DFT results

ScZr2P (Cmcm), (010) surface, 10.4 Å film; LDA (remark: doubtful: it includes the strain energy of another functional's geometry); surface energy σ: 1.68 J/m2